First-principles data

Compound	Symmetry	System	Functional	Remark	Result
MgSc₃In₂	-	slab cut parallel to the (10-10) plane, thickness ≈ 9 Å, indexed as {211} in the underlying cubic cell, Ga substituted for the outermost In	HSEsol	-	density of states within about 0.2 eV of the Fermi level 0.690 states/eV per atom
(110) LaTa₂Ru₃ surface	P4/mmm	4.4 Å thin film	DFT-r2SCAN	-	surface energy 1.87 J/m²
Cs3PtO4	I4/mmm	-	DFT-r2SCAN	-	lattice constant a 6.813 Å; lattice constant c 7.797 Å
In₄GaN₅	Imm2	neutral missing N atom (v_N) (next to 4 In), 30-atom supercell, elemental reference states	DFT-PBEsol	-	defect formation energy 1.42 eV
(110) Fe₂Ir₅Ni₂ surface	C2/m	10.6 Å thin film	DFT-r2SCAN	not the ground state	surface energy 2.87 J/m²
Sr₃CaSc₂Ag₈Ge₆	Fmm2	-	PET-MAD-S 1.6 (machine-learned potential)	-	transverse speed of sound in a polycrystal 2.008 km/s; elastic Debye temperature 238.9 K
CsKSeF₆	P312	neutral Se self-interstitial (Seᵢ), 27-atom supercell, elemental reference states	AM05	-	defect formation energy 2.92 eV
Mn2IrN	P-6m2	(11-20) surface, 4.0 Å film	HSEsol	-	net moment 2.06 μB per atom
HgZn3S3Se	R3m	(11-20) surface, 9.8 Å film	HISS	-	electron affinity 3.83 eV
(11-20) AgAuAl₂O₄ surface	P-6m2	7.2 Å thin film	vdW-DF-C09	-	ionization potential 4.66 eV
(11-20) RhPt₂Zn surface	R-3m	9.6 Å thin film	HISS	-	calculated band gap 0.00 eV
Ba₃CaRu₂O₉	P6₃/mmc	neutral interstitial Ni atom (Niᵢ), 30-site supercell	HISS	not the ground state	calculated widest gap near the Fermi level 2.673 eV; calculated gap between filled and empty levels 2.673 eV; net spin moment of the cell 6 μB; largest spin moment on one atom 1.759 μB
Cu₄ZnCdO₈	F-43m	-	DFT (LDA)	-	net moment 0.37 μB per atom
Ba₂PtCuZn₆	R-3m	-	DFT-PBEsol	-	density of states within about 0.4 eV of the Fermi level 0.511 states/eV per atom
Pb3CdSeTe3	Cm	(010) surface, 6.6 Å film	SevenNet-l3i5 (machine-learned potential)	-	surface energy 0.32 J/m²
θ-Al2O3	C2/m	Pb substituting for Al (4-fold site), 1 in 16	DD-RSH-CAM	-	calculated gap between filled and empty levels 3.125 eV; net spin moment of the cell 1 μB; largest spin moment on one atom 0.205 μB
(110) Ni₄CuAl₃ surface	P4/mmm	4.1 Å thin film	DFT-PBEsol	-	surface energy 1.87 J/m²
In2Ga2AlSb5	I-4m2	-	DFT-PBEsol	-	lowest optical phonon at the zone centre (negative if imaginary) 35.29 cm⁻¹
Cr₃C₂ (chrome carbide)	Cmcm	Cu substituting for Cr (Cu_Cr) (site 1 of 2), 1 in every 18 substituted	DFT-r2SCAN	-	density of states within about 0.4 eV of the Fermi level 0.711 states/eV per atom
Cu2STe	I-42d	-	DFT-PBEsol	-	density of states within about 0.2 eV of the Fermi level 0.665 states/eV per atom
CuGa₄Al	I4/mcm	neutral missing Al atom (v_Al), 24-site supercell	DFT-r2SCAN	-	mean outward shift of the defect site's first shell of neighbours -0.101 Å; largest shift of a host atom 0.141 Å
(001) V₃Mo surface	Cmcm	8.6 Å thin film	DFT-HSE06	doubtful: it includes the strain energy of another functional's geometry	surface energy 2.76 J/m²
HgZn2S3	P3m1	(11-20) surface, 5.8 Å film	DFT-PBEsol	-	surface energy 0.40 J/m²
Mg2VBr6	C2/m	sheet, 1 layer	TASK	-	ionization potential 5.41 eV